Calculated properties

When an O atom (bonded to 3 In; 3.94 Å from the defect) at interstitial H (charge -1; as H on metal; nearest metals In at 1.8 Å, Ga at 2.7 Å, Zn at 2.9 Å, Ga at 2.9 Å and In at 2.9 Å) in amorphous InGaZnO4 quenched at 3 K/ps is calculated with r2SCAN (remark: not checked against measurements; a learned potential made the glass; usually not the lowest form at this charge; includes a lasting rearrangement of the glass; without the cell's charged background, about 0.2 eV higher per unit of positive charge; with the core hole its sign may differ), the initial-state O 1s binding energy relative to the average for oxygen in the defect-free film is -0.21 eV and the initial-state chemical shift of the O 1s XPS binding energy from the same atom's defect-free value is 0.20 eV.